We ran r2SCAN+rVV10 on GeB2Se5 (I4_1/a, no. 88) and found that its magnetization M is 0.00 Bohr magnetons per atom.

When Li3BP2O8 (P-1) is calculated with DFT (r2SCAN), the magnetization M is 0.00 Bohr magnetons per atom.

When Sr3Pm3TlSnN2 (R-3m) is calculated with r2SCAN+rVV10 (remark: 4f moments left out), the magnetization M is 0.00 Bohr magnetons per atom.

We ran DFT (r2SCAN) on Fe3CoAl4 (P4/mmm, no. 123) and found that its magnetization M is 0.00 Bohr magnetons per atom.

When SrRhAl (P4/nmm) is calculated with DFT (r2SCAN) (remark: the magnetic order is undecided), the magnetization M is 0.02 Bohr magnetons per atom.

We ran DFT (r2SCAN) on Ba5NiO2 (I4/mmm, no. 139) (remark: the magnetic order is undecided) and found that its magnetization M is 0.06 Bohr magnetons per atom.

When NiN2O2F4 (P21/c) is calculated with r2SCAN+rVV10, the magnetization M is 0.00 Bohr magnetons per atom.

When LiTlCd3Zn7Co2S13 (Cm) is calculated with DFT (r2SCAN), the magnetization M is 0.00 Bohr magnetons per atom.

We ran DFT (r2SCAN) on Ag2Th2N2TeSe (P4mm, no. 99) and found that its magnetization M is 0.00 Bohr magnetons per atom.

We ran r2SCAN+rVV10 on Ga2SiTe5 (C2/m, no. 12) and found that its magnetization M is 0.00 Bohr magnetons per atom.

When LaNi3Sb2O12 (P-3, no. 147) is calculated with DFT (r2SCAN) (remark: the magnetic order is undecided), the magnetization M is 0.17 Bohr magnetons per atom.

We ran DFT (r2SCAN) on Al6Ge (P2_1/m, no. 11) and found that its magnetization M is 0.00 Bohr magnetons per atom.